DFT results

| formula | symmetry | theory | remark | result |
|---|---|---|---|---|
| NaNi$_{2}$O$_{4}$ | Pc | r²SCAN | the magnetic order is undecided | maximum local magnetic moment 0.82 Bohr magnetons; spontaneous magnetization 0.00 T; energy change from FM to the most stable non-FM ordering 0.0 meV per magnetic atom |
| VO | Pmmn | HSE | - | maximum local magnetic moment 2.16 Bohr magnetons; spontaneous magnetization 0.00 T; energy change from FM to the most stable non-FM ordering -358 meV per magnetic atom |
| chromium diselenide (CrSe$_{2}$) | P$\bar{3}$m1 | rev-vdW-DF2 | the magnetic order is undecided | maximum local magnetic moment 2.39 Bohr magnetons; spontaneous magnetization 0.43 T; magnitude of the spin polarisation P at the Fermi energy 69 %; energy change from FM to the most stable non-FM ordering 1 meV per magnetic atom |
| Ni15O16 | C2/m | r²SCAN | the magnetic order is undecided | maximum local magnetic moment 1.58 Bohr magnetons; spontaneous magnetization 0.00 T; magnitude of the spin polarisation P at the Fermi energy 100 %; energy change from FM to the most stable non-FM ordering -129 meV per magnetic atom |
| Y$_{2}$Co$_{3}$Ru$_{3}$B$_{4}$ | P2/m | r²SCAN | - | maximum local magnetic moment 1.17 Bohr magnetons; spontaneous magnetization 0.08 T; magnitude of the spin polarisation P at the Fermi energy 7 %; energy change from FM to the most stable non-FM ordering -6 meV per magnetic atom |
| BaCuO2 | Cmcm | r²SCAN | - | maximum local magnetic moment 0.47 Bohr magnetons; spontaneous magnetization 0.00 T; energy change from FM to the most stable non-FM ordering -72 meV per magnetic atom |
| Bi$_{5}$Ir$_{2}$O$_{12}$ | C2/m | r²SCAN | - | maximum local magnetic moment 0.25 Bohr magnetons; spontaneous magnetization 0.00 T; magnitude of the spin polarisation P at the Fermi energy 0.00 %; energy change from FM to the most stable non-FM ordering -6 meV per magnetic atom |
| FeZn | P4/mmm | r²SCAN | - | maximum local magnetic moment 2.73 Bohr magnetons; spontaneous magnetization 1.17 T; magnitude of the spin polarisation P at the Fermi energy 38 %; energy change from FM to the most stable non-FM ordering 49 meV per magnetic atom |
| Li$_{24}$CaMn$_{3}$Cl$_{32}$ | I4/mmm | r2SCAN+U | the magnetic order is undecided | maximum local magnetic moment 4.48 Bohr magnetons; spontaneous magnetization 0.05 T; energy change from FM to the most stable non-FM ordering -1 meV per magnetic atom |
| Pb$_{8}$RhGe$_{7}$F$_{48}$ | P$\bar{1}$ | PBE0 | the magnetic order is undecided | maximum local magnetic moment 0.62 Bohr magnetons; spontaneous magnetization 0.01 T |
| Ba5Sb3 | P63/mcm | r²SCAN | the magnetic order is undecided | maximum local magnetic moment 0.06 Bohr magnetons; spontaneous magnetization 0.03 T |
| Gd3YO6 | R-3 | HSE | - | maximum local magnetic moment 6.86 Bohr magnetons; spontaneous magnetization 0.00 T; energy change from FM to the most stable non-FM ordering -2 meV per magnetic atom |
| Y$_{16}$CuW$_{7}$O$_{48}$ | P1 | r²SCAN | the magnetic order is undecided | maximum local magnetic moment 0.51 Bohr magnetons; spontaneous magnetization 0.01 T; energy change from FM to the most stable non-FM ordering 0.0 meV per magnetic atom |
| Ti$_{9}$C$_{4}$O$_{2}$ | P$\bar{3}$c1 | r²SCAN | the magnetic order is undecided | maximum local magnetic moment 0.09 Bohr magnetons; spontaneous magnetization 0.05 T; magnitude of the spin polarisation P at the Fermi energy 16 %; energy change from FM to the most stable non-FM ordering 1 meV per magnetic atom |
| SrWO3 | Pm-3m | r²SCAN | - | maximum local magnetic moment 0.53 Bohr magnetons; spontaneous magnetization 0.00 T; magnitude of the spin polarisation P at the Fermi energy 0.00 %; energy change from FM to the most stable non-FM ordering -13.7 meV per magnetic atom |
| ordered TaTe$_{0.5}$S$_{1.5}$ | Imm2 | r²SCAN | the magnetic order is undecided | maximum local magnetic moment 0.34 Bohr magnetons; magnitude of the spin polarisation P at the Fermi energy 9 % |